{"formula": "a shorted capacitor of polar (Pca21) Hf0.5Zr0.5O2 (001) between W(110) electrodes", "case": "8 cation planes thick, ordered alloy, bcc W strained to fit the film, single domain, polarization counted from cubic fluorite, with Ga in place of all the outermost cations and 1/2 O removed for each outermost cation at its top interface, polarized toward the top interface, planes counted from the interface that the polarization points away from", "xc": "r2SCAN+rVV10", "remark": "not checked against measurements; an interface reacted", "mean cation Bader charge in cation plane 7 [e]": 2.67, "mean cation Bader charge in cation plane 8 [e]": 1.07}